Computed values

At the HSE level, C in an interstitial position in beta-Si3N4 (in the q = -2 charge state) shows an on-site force constant of C along the softest direction of 22.8 eV/Å², an on-site force constant of C along the intermediate principal axis of 36.3 eV/Å² and an on-site force constant of C along the stiffest direction of 39.0 eV/Å².